{"compound": "alpha-alumina", "space_group": "R3̄c", "system": "Hf_Al-Zn_Al, charge -1, spin 1/2, about C1 symmetry, nucleus: Al with 6 O at 1.81 to 2.00 Å, 3.27 Å from the atom with the most spin", "method": "r2SCAN on HSE06 geometries", "remark": "the isotropic part lacks core polarization", "a_iso(²⁷Al) [MHz]": 11.6, "axial part b of the aluminum-27 hyperfine interaction (A∥ = A_iso + 2b) [MHz]": 0.69}
{"compound": "wurtzite AlN", "space_group": "P63mc", "system": "B on Al's site next to Mg on Al's site, charge 0, spin 1/2, about Cs symmetry, nucleus: Al with 4 N at 1.84 to 1.89 Å, 1.89 Å from the atom with the most spin, mean of 2 alike", "method": "DD-PBE0 on HSE06 geometries", "remark": "the isotropic part lacks core polarization", "a_iso(²⁷Al) [MHz]": -27.0, "axial part b of the aluminum-27 hyperfine interaction (A∥ = A_iso + 2b) [MHz]": 1.15}